## Ti2RuRhCo2Al2 (space group P-4m2, no. 115)
TM results
magnetic moment: 0.12 μB per atom

## Ir2Co5 (space group R-3m), +2.25% biaxial strain in the (0001) plane
DFT (r2SCAN) results
magnetic moment: 1.53 μB per atom

## ordered FeCo2Al0.5In0.5 (space group P4/nmm, no. 129)
DFT-PBEsol results
magnetic moment: 1.25 μB per atom

## RhNi3Cu4 (space group I4/mmm, no. 139), under 15 GPa pressure
DFT (r2SCAN) results
magnetic moment: 0.25 μB per atom

## MnN2Se2 (space group P-3m1, no. 164), -3% biaxial strain parallel to (0001)
r2SCAN+rVV10 results
magnetic moment: 0.61 μB per atom

## Mn2CuGa (space group P4/mmm, no. 123)
DFT (r2SCAN) results
magnetic moment: 1.87 μB per atom

## Ni3Pt2Ag (space group Cm)
GAM results
magnetic moment: 0.45 μB per atom

## SrAcFeO4 (space group I4mm, no. 107), two-up, one-down spin sequence
DFT (r2SCAN) results
magnetic moment: 0.24 μB per atom

## BaCrF6 (space group Fm-3m, no. 225)
HSE12s results
magnetic moment: 0.25 μB per atom

## gamma-Ni2SiO4, +1% biaxial strain parallel to (001)
DFT-PBEsol results
magnetic moment: 0.57 μB per atom

## SrMg2NiF8 (space group P2/m, no. 10), two-up, one-down spin sequence
rVV10+U results
magnetic moment: 0.06 μB per atom

## Sr2Fe2O5 (space group Pbcm, no. 57)
hybrid DFT (HSE06) results
magnetic moment: 1.11 μB per atom

## FeCo9Pt2 (space group P3m1, no. 156)
hybrid DFT (HSE06) results
remark: doubtful: the cells may be in different spin or electronic states, so their differences needn't come from the stated change
magnetic moment: 1.76 μB per atom

## MnPd10 (space group C2/m, no. 12)
DFT (r2SCAN) results
magnetic moment: 0.69 μB per atom

## Cu2CoSn (space group R3m, no. 160), under 2.5 GPa pressure
DFT-PBEsol results
magnetic moment: 0.27 μB per atom

## MnAu14Sn (space group P4/mmm, no. 123)
DFT-PBEsol results
magnetic moment: 0.28 μB per atom

## Cu2CdSnO4 (space group C2, no. 5)
rev-vdW-DF2 results
magnetic moment: 0.00 μB per atom

## NpMn2Si2 (space group I4/mmm, no. 139)
DFT (r2SCAN) results
magnetic moment: 1.77 μB per atom

## Gd9ZnGa2 (space group Cmmm, no. 65)
hybrid DFT (HSE06) results
magnetic moment: 6.03 μB per atom

## FeV2S4 (space group C2/m, no. 12)
DFT (r2SCAN) results
magnetic moment: 0.60 μB per atom

## SrRhAg2F8 (space group I-4m2), at 2 GPa
DFT (r2SCAN) results
magnetic moment: 0.08 μB per atom

## Nb2Re2Se5Te3 (space group P3m1)
GAM results
magnetic moment: 0.12 μB per atom

## CuZn2P2O8 (space group P-1, no. 2), -1.2% biaxial strain parallel to (100)
DFT (r2SCAN) results
magnetic moment: 0.08 μB per atom

## AgCu4CoSn2 (space group Pmm2, no. 25)
DFT (r2SCAN) results
remark: doubtful: the cells may be in different spin or electronic states, so their differences needn't come from the stated change
magnetic moment: 0.21 μB per atom